{"compound": "water-induced Si-C bond scission in the Si(CH2SiH3)2F-CH2SiH3 cluster model of SiC or SiCO in aqueous solution", "system": "microsolvated by 3 additional waters, in pure water, associative channel", "method": "LC-ωPBE-D3(BJ)/SMD//B3LYP-D4", "remark": "this method missed its lab check", "ΔG of the reactant complex vs. separated reactants (25 °C) [kJ/mol]": 22.3, "Gibbs free energy of the first transition state (Si-O bond formation) relative to the separated reactants at 25 °C [kJ/mol]": 120.2, "Gibbs energy change from the separated reactants to the first intermediate (adduct) at 25 °C [kJ/mol]": 109.7, "ΔG(IM2) relative to isolated reactants (adduct, T = 25 °C) [kJ/mol]": 113.3, "Gibbs energy of the third transition state relative to the separated reactants (Si-C breaks and 2 H transfers, 25 °C) [kJ/mol]": 190.9, "G_rel of the product complex (25 °C, reference: infinitely separated reactants) [kJ/mol]": -64.5}
{"compound": "HF-induced Si–Br bond rupture in SiH3-Br in aqueous media", "system": "3 additional explicit H₂O, etchant at 1 mol L⁻¹, associative reaction path", "method": "LC-ωPBE-D3(BJ)/SMD//B3LYP-D4", "remark": "this method missed its lab check", "ΔG of the reactant complex vs. separated reactants (25 °C) [kJ/mol]": 24.8, "ΔG(separated reactants → TS1) for Si-F formation with 2 H transfers at 25 °C [kJ/mol]": 27.0, "ΔG of the adduct intermediate with respect to the separate reactants at 25 °C [kJ/mol]": -1.5, "G_rel of the product complex (25 °C, reference: infinitely separated reactants) [kJ/mol]": -22.7}
{"compound": "aqueous cleavage of the B-N bond of B(OH)2-NHBH2 (a cluster model of boron nitride) by acid hydrolysis with H3O⁺", "system": "3 additional explicit H₂O, etchant at 1 mol L⁻¹, associative reaction path", "method": "LC-ωPBE-D3(BJ)/SMD//B3LYP-D4", "remark": "this method missed its lab check; probably too high, as the hydronium must stay beside the bond", "ΔG of the reactant complex vs. separated reactants (25 °C) [kJ/mol]": 35.1, "Gibbs free energy of the first transition state (B-O bond formation) relative to the separated reactants at 25 °C [kJ/mol]": 72.2, "Gibbs energy change from the separated reactants to the first intermediate (adduct) at 25 °C [kJ/mol]": 68.7, "relative Gibbs energy of TS2 (hydrogen transfer, 25 °C, separated reactants as zero) [kJ/mol]": 99.8, "ΔG(IM2) relative to isolated reactants (adduct, T = 25 °C) [kJ/mol]": 68.1, "G_rel of the product complex (25 °C, reference: infinitely separated reactants) [kJ/mol]": 6.2}
{"compound": "the aqueous oxidation of the Si-Sn bond of SiF3-SnH3 (a cluster model of SiGeSn) by H2O2", "system": "3 further explicit waters, etchant at 1 mol/L, multistep oxidation", "method": "ωB97M-V/SMD//B3LYP-D4", "remark": "this method missed its lab check", "ΔG of the reactant complex vs. separated reactants (25 °C) [kJ/mol]": 26.3, "Gibbs free energy difference ΔG at 25 °C of transition state 1 (Si-O formation accompanied by H transfer) with respect to the sum of the isolated reactants [kJ/mol]": 36.9, "ΔG of the adduct intermediate with respect to the separate reactants at 25 °C [kJ/mol]": 28.5, "free energy of the second transition state (formation of the Sn-O bond, cleavage of the Si-Sn and O-O bonds and hydrogen transfer) with respect to the isolated reactants at 25 °C [kJ/mol]": 72.0, "G_rel of the product complex (25 °C, reference: infinitely separated reactants) [kJ/mol]": -460.7}
{"compound": "aqueous Si-N scission of SiF3-NHSiH3 (SiN cluster model) by 2 HF", "system": "with 3 extra water molecules treated explicitly, 1 mol L⁻¹ preassembled etchant, via an associative pathway", "method": "ωB97M-V/SMD//B3LYP-D4", "remark": "this method missed its lab check", "ΔG of the reactant complex vs. separated reactants (25 °C) [kJ/mol]": 28.2, "Gibbs free energy difference ΔG at 25 °C of transition state 1 (Si-F formation accompanied by H transfer) with respect to the sum of the isolated reactants [kJ/mol]": 30.3, "Gibbs energy change from the separated reactants to the first intermediate (adduct) at 25 °C [kJ/mol]": 7.8, "ΔG(IM2) relative to isolated reactants (adduct, T = 25 °C) [kJ/mol]": -20.6, "ΔG(25 °C) for separated reactants → TS3 (H transfer accompanying Si–F formation) [kJ/mol]": -11.6, "relative free energy ΔG of the adduct INT3 at 25 °C with the separated reactants as reference [kJ/mol]": -68.8}
{"compound": "HF2⁻-induced Ge–Ge cleavage of GeH(GeH3)(OH)-GeH3 in water (cluster model for Ge)", "system": "3 additional explicit water molecules, 1 M etchant, direct pathway without adduct formation", "method": "ωB97M-V/SMD//B3LYP-D4", "remark": "this method missed its lab check", "ΔG of the reactant complex vs. separated reactants (25 °C) [kJ/mol]": 21.5, "free energy ΔG at 25 °C of the first activated complex, in which Ge-F forms as Ge-Ge breaks, taking the separated reactants as zero [kJ/mol]": 117.8, "ΔG of the intermediate vs. separated reactants (bond broken, new group bound to the center, 25 °C) [kJ/mol]": 111.8, "TS2 free energy vs. free reactants (2 H transfers, 25 °C) [kJ/mol]": 124.6, "G_rel of the product complex (25 °C, reference: infinitely separated reactants) [kJ/mol]": -3.1}
{"compound": "breaking of the Si-O bond in a cluster model of SiO2, Si(OH)3-OSi(OH)3, on reaction with H2PO4⁻ in the aqueous phase", "system": "3 additional explicit H₂O, etchant at 1 mol L⁻¹, associative reaction path", "method": "LC-ωPBE-D3(BJ)/SMD//B3LYP-D4", "remark": "this method missed its lab check", "ΔG of the reactant complex vs. separated reactants (25 °C) [kJ/mol]": -11.7, "Gibbs free energy of the first transition state (Si-O bond formation) relative to the separated reactants at 25 °C [kJ/mol]": 43.5, "ΔG of the adduct intermediate with respect to the separate reactants at 25 °C [kJ/mol]": 32.2, "ΔG_TS2 (Si-O breaking + H transfer, T = 25 °C, relative to the free reactants) [kJ/mol]": 53.1, "G_rel of the product complex (25 °C, reference: infinitely separated reactants) [kJ/mol]": -4.6}
{"compound": "aqueous cleavage of the Si-H bond of Si(OSiH3)(SiH3)2-H (a cluster model of silicon's native oxide) by F⁻", "system": "3 additional explicit H₂O, etchant at 1 mol L⁻¹, associative reaction path", "method": "ωB97M-V/C-PCM//B3LYP-D4", "remark": "this method missed its lab check", "ΔG of the reactant complex vs. separated reactants (25 °C) [kJ/mol]": 24.5, "ΔG of the adduct intermediate with respect to the separate reactants at 25 °C [kJ/mol]": 24.7, "G(TS2) − G(separated reactants) for the Si–H bond-breaking and H-transfer step at 25 °C [kJ/mol]": 89.1, "G_rel of the product complex (25 °C, reference: infinitely separated reactants) [kJ/mol]": -56.1}
{"compound": "breaking of the silicon–oxygen bond of Si(OH)3–OB(OH)2, a molecular model of borosilicate glass, by HF together with the H3O⁺ ion in water", "system": "with 3 extra water molecules treated explicitly, 1 mol L⁻¹ preassembled etchant, via an associative pathway", "method": "ωB97M-V/C-PCM//B3LYP-D4", "remark": "this method missed its lab check", "ΔG of the reactant complex vs. separated reactants (25 °C) [kJ/mol]": 26.3, "ΔG(separated reactants → TS1) for Si-F formation with 2 H transfers at 25 °C [kJ/mol]": 54.6, "ΔG of the adduct intermediate with respect to the separate reactants at 25 °C [kJ/mol]": 24.4, "relative Gibbs energy of TS2 at 25 °C (Si-O cleavage and 2 H transfers, separated reactants set to zero) [kJ/mol]": 44.5, "G_rel of the product complex (25 °C, reference: infinitely separated reactants) [kJ/mol]": 14.4}
{"compound": "Si-C bond-breaking step in wet etching of low-k SiCOH (modeled by the Si(OSiH3)(OH)2-CH3 cluster) by HF in water", "system": "3 additional explicit H₂O, etchant at 1 mol L⁻¹, associative reaction path", "method": "PBE0-D3(BJ)/SMD//B3LYP-D4", "remark": "this method missed its lab check", "ΔG of the reactant complex vs. separated reactants (25 °C) [kJ/mol]": 13.9, "ΔG(separated reactants → TS1) for Si-F formation with 4 H transfers at 25 °C [kJ/mol]": 114.4, "ΔG of the adduct intermediate with respect to the separate reactants at 25 °C [kJ/mol]": 48.8, "relative Gibbs energy of TS2 at 25 °C (Si-C cleavage and 3 H transfers, separated reactants = 0) [kJ/mol]": 161.4, "G_rel of the product complex (25 °C, reference: infinitely separated reactants) [kJ/mol]": -89.2}
{"compound": "the aqueous oxidation of the Si-H bond of Si(SiH3)(SnH3)(OH)-H (a cluster model of SiGeSn) by peracetic acid", "system": "3 further explicit waters, etchant at 1 mol/L, multistep oxidation", "method": "ωB97M-V/SMD//B3LYP-D4", "remark": "this method missed its lab check", "ΔG of the reactant complex vs. separated reactants (25 °C) [kJ/mol]": 15.3, "ΔG(separated reactants → TS1) for Si-O formation with 2 H transfers at 25 °C [kJ/mol]": 65.6, "ΔG of the adduct intermediate with respect to the separate reactants at 25 °C [kJ/mol]": 63.3, "Gibbs free energy change from the separate reactants to transition state 2 (O–H bond formation, Si–H and O–O bond rupture, H transfer) at 25 °C [kJ/mol]": 115.4, "G_rel of the product complex (25 °C, reference: infinitely separated reactants) [kJ/mol]": -420.7}
{"compound": "water-induced Si-C bond scission in the Si(CH2SiH3)F2-CH2SiH3 cluster model of SiC or SiCO in aqueous solution", "system": "microsolvated by 3 additional waters, in pure water, direct adduct-free channel", "method": "ωB97M-V/SMD//B3LYP-D4", "remark": "this method missed its lab check", "ΔG of the reactant complex vs. separated reactants (25 °C) [kJ/mol]": 25.1, "Gibbs energy of the transition state relative to the separated reactants (Si-O forms, Si-C breaks and 4 H transfers, 25 °C) [kJ/mol]": 170.2, "G_rel of the product complex (25 °C, reference: infinitely separated reactants) [kJ/mol]": -66.6}
{"compound": "P–O bond cleavage by H2O in the PSG cluster model PO(OH)2-OPO(OH)2 in aqueous solution", "system": "microsolvated by 3 additional waters, in pure water, direct adduct-free channel", "method": "ωB97M-V/SMD//B3LYP-D4", "remark": "this method missed its lab check", "ΔG of the reactant complex vs. separated reactants (25 °C) [kJ/mol]": -39.1, "activation free energy with respect to the isolated reactants at 25 °C (P–O scission with new P–O bond formation and 3 H transfers) [kJ/mol]": 64.3, "G_rel of the product complex (25 °C, reference: infinitely separated reactants) [kJ/mol]": -63.0}
{"compound": "breaking of the Al-N bond in [Al(OH)3-NH2]⁻ (a model cluster for AlN under alkaline conditions) by H3PO4 in aqueous solution", "system": "3 extra explicit H2O, [etchant] = 1 M, incoming ligand coordinates to the metal first", "method": "ωB97M-V/SMD//B3LYP-D4", "remark": "this method missed its lab check; includes the metal's uptake of water; the metal may hold too few waters", "ΔG of the reactant complex vs. separated reactants (25 °C) [kJ/mol]": -91.8, "Gibbs free energy of the first transition state (Al-O bond formation) relative to the separated reactants at 25 °C [kJ/mol]": -82.1, "Gibbs free energy of the intermediate (bond intact, new non-water ligand on the metal) relative to the separated reactants at 25 °C [kJ/mol]": -114.7, "free energy of the second transition state (Al–N bond breaking) relative to the isolated reactants at 25 °C [kJ/mol]": -92.7, "G_rel of the product complex (25 °C, reference: infinitely separated reactants) [kJ/mol]": -134.1}
{"compound": "aqueous oxidation of the Si-Si bond of Si(BH3⁻)(SiH3)(OH)-SiH3 (a cluster model of silicon with boron) by H2O2", "system": "one-step oxidation pathway at c_etchant = 1 M, model with 3 additional explicit H₂O", "method": "ωB97M-V/SMD//B3LYP-D4", "remark": "this method missed its lab check", "ΔG of the reactant complex vs. separated reactants (25 °C) [kJ/mol]": 16.6, "Gibbs energy of the transition state relative to the separated reactants (2 Si-O bonds form, Si-Si breaks, O-O breaks and 5 H transfers, 25 °C) [kJ/mol]": 129.9, "G_rel of the product complex (25 °C, reference: infinitely separated reactants) [kJ/mol]": -507.9}
{"compound": "aqueous-phase Si–F bond breaking induced by the OH⁻ ion in Si(SiH3)3–F (model cluster for halogen-etched silicon)", "system": "2 additional explicit H₂O, etchant at 1 mol L⁻¹, associative reaction path", "method": "LC-ωPBE-D3(BJ)/SMD//B3LYP-D4", "remark": "this method missed its lab check", "ΔG of the reactant complex vs. separated reactants (25 °C) [kJ/mol]": 35.6, "ΔG of the adduct intermediate with respect to the separate reactants at 25 °C [kJ/mol]": -26.7, "free energy of the second transition state (Si–F bond breaking) relative to the isolated reactants at 25 °C [kJ/mol]": -10.2, "G_rel of the product complex (25 °C, reference: infinitely separated reactants) [kJ/mol]": -49.3}
{"compound": "breaking of the Si-O bond in a cluster model of SiO2, Si(OSiH3)3-OH, on reaction with HF2⁻ in the aqueous phase", "system": "3 additional explicit H₂O, etchant at 1 mol L⁻¹, associative reaction path", "method": "DLPNO-CCSD(T)/CBS//B3LYP-D4 plus ωB97M-V/SMD solvation", "remark": "this method missed its lab check", "ΔG of the reactant complex vs. separated reactants (25 °C) [kJ/mol]": 28.1, "ΔG(separated reactants → TS1) for Si-F formation with 2 H transfers at 25 °C [kJ/mol]": 60.2, "Gibbs energy change from the separated reactants to the first intermediate (adduct) at 25 °C [kJ/mol]": 36.3, "TS2 free energy vs. free reactants (2 H transfers, 25 °C) [kJ/mol]": 58.6, "ΔG(IM2) relative to isolated reactants (adduct, T = 25 °C) [kJ/mol]": 42.3, "G(TS3, Si-O breaking) − ΣG(isolated reactants) at 25 °C [kJ/mol]": 53.5}
{"compound": "the aqueous cleavage of the Si-C bond of Si(OSiH3)3-CH3 (a cluster model of a low-k organosilicate) by HF", "system": "3 further explicit waters, etchant at 1 mol/L, direct path with no adduct", "method": "PBE0-D3(BJ)/SMD//B3LYP-D4", "remark": "this method missed its lab check", "ΔG of the reactant complex vs. separated reactants (25 °C) [kJ/mol]": 30.3, "Gibbs energy of the transition state relative to the separated reactants (Si-F forms, Si-C breaks and 4 H transfers, 25 °C) [kJ/mol]": 176.0, "G_rel of the product complex (25 °C, reference: infinitely separated reactants) [kJ/mol]": -54.5}
{"compound": "the aqueous cleavage of the Si-N bond of SiF3-N(SiH3)2 (a cluster model of silicon nitride) by water (helped by H2PO4⁻)", "system": "3 further explicit waters, etchant at 1 mol/L, associative path", "method": "PBE0-D3(BJ)/SMD//B3LYP-D4", "remark": "this method missed its lab check", "ΔG of the reactant complex vs. separated reactants (25 °C) [kJ/mol]": 32.8, "Gibbs free energy difference ΔG at 25 °C of transition state 1 (Si-O formation accompanied by H transfer) with respect to the sum of the isolated reactants [kJ/mol]": 39.4, "Gibbs energy change from the separated reactants to the first intermediate (adduct) at 25 °C [kJ/mol]": -17.9, "G(TS2) − ΣG(isolated reactants) for the Si–O bond-forming step at 25 °C [kJ/mol]": 15.0, "ΔG(IM2) relative to isolated reactants (adduct, T = 25 °C) [kJ/mol]": -0.6, "ΔG(TS3, Si–O cleavage + H transfer) vs. separated reactants at 25 °C [kJ/mol]": 28.5}
{"compound": "the aqueous cleavage of the Ge-Ge bond of Ge(GeH3)(SiH3)(OH)-GeH3 (a cluster model of SiGe) by OH⁻", "system": "3 further explicit waters, etchant at 1 mol/L, associative path", "method": "PBE0-D3(BJ)/SMD//B3LYP-D4", "remark": "this method missed its lab check", "ΔG of the reactant complex vs. separated reactants (25 °C) [kJ/mol]": 8.6, "Gibbs free energy difference ΔG at 25 °C of transition state 1 (Ge-O formation accompanied by H transfer) with respect to the sum of the isolated reactants [kJ/mol]": 36.5, "Gibbs energy change from the separated reactants to the first intermediate (adduct) at 25 °C [kJ/mol]": 38.1, "Gibbs free energy ΔG at 25 °C of the second transition state, in which the Ge–Ge bond breaks, referenced to infinitely separated reactants [kJ/mol]": 72.7, "ΔG(separated reactants → Int2) at 25 °C, with the bond cleaved and a new substituent on the central atom [kJ/mol]": 60.7, "ΔG(TS3, H transfer) vs. separated reactants at 25 °C [kJ/mol]": 81.6}
{"compound": "reaction Si(OH)3-OTi(OH)3 + H3PO4 (aqueous Si–O cleavage, Ti silicate cluster model)", "system": "3 additional explicit H₂O, etchant at 1 mol L⁻¹, associative reaction path", "method": "ωB97M-V/C-PCM//B3LYP-D4", "remark": "this method missed its lab check; includes the metal's uptake of water; the metal may hold too few waters; forms with a further bridge, which can be much lower, were left out", "ΔG of the reactant complex vs. separated reactants (25 °C) [kJ/mol]": 22.6, "Gibbs free energy of the first transition state (Si-O bond formation) relative to the separated reactants at 25 °C [kJ/mol]": 75.9, "Gibbs energy change from the separated reactants to the first intermediate (adduct) at 25 °C [kJ/mol]": 51.3, "relative Gibbs energy of TS2 (hydrogen transfer, 25 °C, separated reactants as zero) [kJ/mol]": 78.4, "ΔG(IM2) relative to isolated reactants (adduct, T = 25 °C) [kJ/mol]": 47.1, "ΔG(TS3, Si–O cleavage + H transfer) vs. separated reactants at 25 °C [kJ/mol]": 69.8}
{"compound": "aqueous cleavage of the Si-N bond of Si(NH2)3-NH2 (a cluster model of silicon nitride) by water (helped by acetic acid)", "system": "3 additional explicit H₂O, etchant at 1 mol L⁻¹, associative reaction path", "method": "ωB97M-V/SMD//B3LYP-D4", "remark": "this method missed its lab check", "ΔG of the reactant complex vs. separated reactants (25 °C) [kJ/mol]": -0.5, "Gibbs free energy of the first transition state (Si-O bond formation) relative to the separated reactants at 25 °C [kJ/mol]": 19.0, "Gibbs energy change from the separated reactants to the first intermediate (adduct) at 25 °C [kJ/mol]": -6.2, "ΔG(IM2) relative to isolated reactants (adduct, T = 25 °C) [kJ/mol]": -13.8, "relative free energy ΔG of the adduct INT3 at 25 °C with the separated reactants as reference [kJ/mol]": -17.5, "ΔG(TS3, H transfer) vs. separated reactants at 25 °C [kJ/mol]": -5.4}
{"compound": "aqueous Si-N scission of Si(OH)3-N(SiH3)2 (SiN cluster model) by 2 HF", "system": "with 3 extra water molecules treated explicitly, 1 mol L⁻¹ preassembled etchant, via an associative pathway", "method": "PBE0-D3(BJ)/SMD//B3LYP-D4", "remark": "this method missed its lab check", "ΔG of the reactant complex vs. separated reactants (25 °C) [kJ/mol]": 23.8, "Gibbs free energy of the first transition state (Si-F bond formation) relative to the separated reactants at 25 °C [kJ/mol]": 66.8, "Gibbs energy change from the separated reactants to the first intermediate (adduct) at 25 °C [kJ/mol]": 39.7, "ΔG(IM2) relative to isolated reactants (adduct, T = 25 °C) [kJ/mol]": 29.6, "ΔG(TS3, H transfer) vs. separated reactants at 25 °C [kJ/mol]": 56.7, "relative free energy ΔG of the adduct INT3 at 25 °C with the separated reactants as reference [kJ/mol]": 44.0}
{"compound": "the aqueous cleavage of the Si-O bond of Si(CH3)3-OSi(OH)3 (a cluster model of a silylated oxide or low-k film) by HF with H3PO4", "system": "3 further explicit waters, etchant at 1 mol/L, its parts already together, direct path with no adduct", "method": "r²SCAN-D4/SMD//B3LYP-D4", "remark": "this method missed its lab check", "ΔG of the reactant complex vs. separated reactants (25 °C) [kJ/mol]": 8.8, "Gibbs energy at 25 °C of the activated complex (formation of Si–F, rupture of Si–O, 2 hydrogen transfers) taking the separated reactants as zero [kJ/mol]": 88.0, "G_rel of the product complex (25 °C, reference: infinitely separated reactants) [kJ/mol]": 4.7}
{"compound": "the aqueous cleavage of the Ge-O bond of GeF3-OGe(OH)3 (a cluster model of GeO2) by F⁻", "system": "3 further explicit waters, etchant at 1 mol/L, associative path", "method": "PBE0-D3(BJ)/SMD//B3LYP-D4", "remark": "this method missed its lab check", "ΔG of the reactant complex vs. separated reactants (25 °C) [kJ/mol]": 9.4, "Gibbs energy change from the separated reactants to the first intermediate (adduct) at 25 °C [kJ/mol]": -63.3, "G(TS2) − ΣG(isolated reactants) for the Ge–O bond-forming step at 25 °C [kJ/mol]": -48.6, "ΔG(IM2) relative to isolated reactants (adduct, T = 25 °C) [kJ/mol]": -78.7, "relative free energy of TS3 (3 H transfers, 25 °C, isolated reactants = 0) [kJ/mol]": -48.0, "relative free energy ΔG of the adduct INT3 at 25 °C with the separated reactants as reference [kJ/mol]": -63.4}
{"compound": "aqueous oxidation of the Si-H bond of Si(BH3⁻)(SiH3)(OH)-H (a cluster model of silicon with boron) by peracetic acid", "system": "one-step oxidation pathway at c_etchant = 1 M, model with 3 additional explicit H₂O", "method": "PBE0-D3(BJ)/SMD//B3LYP-D4", "remark": "this method missed its lab check", "ΔG of the reactant complex vs. separated reactants (25 °C) [kJ/mol]": 16.3, "Gibbs energy of activation Δ‡G at 25 °C referenced to the separated reactants (Si–O and H–O bond making, Si–H and O–O bond breaking) [kJ/mol]": 80.7, "G_rel of the product complex (25 °C, reference: infinitely separated reactants) [kJ/mol]": -422.9}
{"compound": "Ge-H bond cleavage in GeH(SiH3)F-H (SiGe cluster model) by aqueous HF", "system": "3 additional explicit H₂O, etchant at 1 mol L⁻¹, associative reaction path", "method": "ωB97M-V/SMD//B3LYP-D4", "remark": "this method missed its lab check", "ΔG of the reactant complex vs. separated reactants (25 °C) [kJ/mol]": 22.6, "ΔG of the adduct intermediate with respect to the separate reactants at 25 °C [kJ/mol]": 43.6, "G_TS2 − ΣG(isolated reactants) at 25 °C (cleavage of the Ge–H bond accompanied by 2 H transfers) [kJ/mol]": 125.9, "G_rel of the product complex (25 °C, reference: infinitely separated reactants) [kJ/mol]": -5.1}
{"compound": "the aqueous cleavage of the Zn-O bond of Zn(OH)(H2O)2-OZn(OH)(H2O)2 (a cluster model of an oxide of In, Ga, Zn or Sn, such as IGZO or ITO) by H2SO4", "system": "3 further explicit waters, etchant at 1 mol/L, its parts already together, a path on which the metal first binds the new group", "method": "ωB97M-V/SMD//B3LYP-D4", "remark": "this method missed its lab check; includes the metal's uptake of water; the metal may hold too few waters; forms with a further bridge, which can be much lower, were left out", "ΔG of the reactant complex vs. separated reactants (25 °C) [kJ/mol]": -110.9, "Gibbs free energy of the first transition state (Zn-O bond formation) relative to the separated reactants at 25 °C [kJ/mol]": -103.5, "Gibbs free energy of the intermediate (bond intact, new non-water ligand on the metal) relative to the separated reactants at 25 °C [kJ/mol]": -122.4, "ΔG_TS2 (Zn-O breaking + H transfer, T = 25 °C, relative to the free reactants) [kJ/mol]": -84.0, "G_rel of the product complex (25 °C, reference: infinitely separated reactants) [kJ/mol]": -96.1}
{"compound": "the aqueous cleavage of the Si-O bond of Si(OH)3-OTi(OH)3 (a cluster model of a silicate of Ti) by F⁻", "system": "3 further explicit waters, etchant at 1 mol/L, associative path", "method": "ωB97M-V/C-PCM//B3LYP-D4", "remark": "this method missed its lab check; includes the metal's uptake of water; the metal may hold too few waters; forms with a further bridge, which can be much lower, were left out", "ΔG of the reactant complex vs. separated reactants (25 °C) [kJ/mol]": -14.1, "Gibbs free energy of the first transition state (Si-F bond formation) relative to the separated reactants at 25 °C [kJ/mol]": 25.0, "ΔG of the adduct intermediate with respect to the separate reactants at 25 °C [kJ/mol]": -7.4, "free energy of the second transition state (Si–O bond breaking) relative to the isolated reactants at 25 °C [kJ/mol]": 28.1, "G_rel of the product complex (25 °C, reference: infinitely separated reactants) [kJ/mol]": 0.2}
{"compound": "aqueous-phase scission of the silicon–oxygen bond in SiF3-OSi(OH)3 (a molecular model for SiO2) by H2SO4", "system": "with 3 extra water molecules treated explicitly, 1 mol L⁻¹ preassembled etchant, via an associative pathway", "method": "r²SCAN-D4/SMD//B3LYP-D4", "remark": "this method missed its lab check", "ΔG of the reactant complex vs. separated reactants (25 °C) [kJ/mol]": 7.0, "Gibbs energy change from the separated reactants to the first intermediate (adduct) at 25 °C [kJ/mol]": 21.2, "G(TS2) − ΣG(isolated reactants) for the Si–O bond-forming step at 25 °C [kJ/mol]": 53.6, "ΔG(IM2) relative to isolated reactants (adduct, T = 25 °C) [kJ/mol]": 43.0, "relative free energy ΔG of the adduct INT3 at 25 °C with the separated reactants as reference [kJ/mol]": 50.5, "G(TS4) − G(separated reactants) for Si-O cleavage at 25 °C [kJ/mol]": 57.9}
{"compound": "the aqueous oxidation of the Ge-Si bond of Ge(OSiH3)3-SiH3 (a cluster model of SiGe under its native oxide) by peracetic acid", "system": "3 further explicit waters, etchant at 1 mol/L, multistep oxidation", "method": "PBE0-D3(BJ)/SMD//B3LYP-D4", "remark": "this method missed its lab check", "ΔG of the reactant complex vs. separated reactants (25 °C) [kJ/mol]": 21.5, "Gibbs free energy of the first intermediate (bond intact) relative to the separated reactants at 25 °C [kJ/mol]": 26.7, "ΔG_TS2 (Ge-Si breaking + H transfer, T = 25 °C, relative to the free reactants) [kJ/mol]": 30.3, "ΔG(INT2) vs. separated reactants (bond broken, site left vacant, 25 °C) [kJ/mol]": -0.1, "Gibbs energy of the third transition state relative to the separated reactants (2 Ge-O bonds form and O-O breaks, 25 °C) [kJ/mol]": 44.5, "G_rel of the product complex (25 °C, reference: infinitely separated reactants) [kJ/mol]": -396.6}
{"compound": "aqueous-phase reaction in which HO2⁻ oxidizes the Ge-Ge bond of the germanium model cluster GeH(OH)2-GeH3", "system": "microsolvated by 3 additional H2O, c(etchant) = 1 mol/L, oxidation in multiple steps", "method": "ωB97M-V/SMD//B3LYP-D4", "remark": "this method missed its lab check", "ΔG of the reactant complex vs. separated reactants (25 °C) [kJ/mol]": 9.7, "Gibbs free energy of the first transition state (Ge-O bond formation) relative to the separated reactants at 25 °C [kJ/mol]": 27.9, "ΔG of the adduct intermediate with respect to the separate reactants at 25 °C [kJ/mol]": 17.0, "G_rel of the product complex (25 °C, reference: infinitely separated reactants) [kJ/mol]": -366.0}